Computed values

Calculations on a surface Ru atom (bonded to H and 9 Ru, and to O of the adsorbate; level with the adsorbate-free surface's top heavy atom) beside reacted O3 (split into H2O2 (with H2 from the slab, on Ru) and O (on Ru)) on Ru(0001), with a full layer of H in fcc hollows (coverage 0.99 per nm²) with PBEsol ΔSCF on r²SCAN+rVV10 geometries (remark: other products may be lower) yield a binding energy of the Ru 3d5/2 photoemission line (zero at the Fermi level, calibrated using one measured line) of 280.01 eV and a Ru 3d5/2 core-level shift with respect to the substrate line of 0.02 eV. Calculations on a F interstitial defect in YAl3N4 (space group Cm, #8) (ordered structure, atoms exchanged with the bulk elements) with HSE06 (remark: a lower state may be missing; not checked against measurements) yield a formation energy with the Fermi level at midgap of -2.37 eV, a stable charge state q at midgap EF of -1 e and a formation energy at the VBM for charge state -1 of -0.50 eV. Calculations on an In atom (neighbours O at 2.07, 2.11, 2.12, 2.20 and 2.37 Å; nearest metal Zn at 3.02 Å; 2.43 Å from the defect) at an O vacancy (charge +1; the missing O was bonded to 4 In; nearest metals In at 1.9 Å, In at 2.2 Å, In at 2.3 Å, In at 2.4 Å and Ga at 3.4 Å) in amorphous In-Ga-Zn-O (In:Ga:Zn = 3:1:2) with LAK on r²SCAN geometries (remark: a learned potential made the glass; it may ionize in a larger cell) yield a Ns↑ − Ns↓ in the atom's PAW sphere of 0.008 electrons, a p-orbital spin population in the atom's PAW sphere of 0.004 electrons and a d-orbital spin population in the atom's PAW sphere of 0.005 electrons. Calculations on an H atom (neighbours In at 1.70 Å (which has 3 O); nearest O at 3.18 and 3.24 Å; H at 2.27 Å) at an O vacancy holding two H (charge 0; as two H on metals; the missing O was bonded to 2 In and 1 Ga; nearest metals Ga at 1.9 Å, In at 2.3 Å, In at 2.3 Å, In at 3.5 Å and Zn at 4.0 Å) in amorphous InGaZnO4 of low density (4.75 g/cm³) with r²SCAN (remark: such values missed their lab check, which had only other elements; a learned potential made the glass) yield a ²H quadrupolar coupling constant (C_Q) of 0.067 MHz and a quadrupolar asymmetry of 0.01. With r²SCAN+rVV10//rev-vdW-DF2, we obtain for the decomposition of surface-bound Ir(CH2CHCH2)3 to surface-bound Ir(CH2CHCH2)2(CH2CCH2) and hydrogen adatom on Ir(111) (remark: the same calculation in rev-vdW-DF2 missed its lab check) a forward activation barrier from the adsorbed reactant of 0.33 eV and an energy of the activated complex relative to the reactant in the gas phase of -1.38 eV. With PBEsol, we obtain for Bi solute atom at the [001] symmetric tilt Σ5 (310) grain boundary in face-centred cubic Cu (0.81 nm² per solute atom) (remark: only its sign in r2SCAN was checked against measurements) a Rice-Wang ΔW_sep per solute, most favorable free-surface site on either side of the fracture (< 0 embrittling) of -1.47 eV. Calculations on Mo hopping between interstitial positions in hafnium nitride (HfN) (space group Fm-3m, #225) with optB86b-vdW on r²SCAN geometries (remark: not checked against measurements) yield an activation energy for migration in three dimensions of 1.46 eV and a transition-state solution energy of Mo, highest saddle, vs. elemental bulk Mo of 11.92 eV. With LAK on r²SCAN geometries, we obtain for an O atom (bonded to 1 In, 1 Ga and 1 Zn; 3.44 Å from the defect) at interstitial H (charge +1; as a hydroxyl; nearest metals Ga at 2.5 Å, Zn at 2.6 Å, Zn at 2.6 Å, Zn at 2.7 Å and Zn at 2.7 Å) in amorphous In-Ga-Zn-O (In:Ga:Zn = 1:3:2) (remark: such values missed their lab check; a learned potential made the glass) an oxygen-17 quadrupolar coupling C_Q of 2.02 MHz.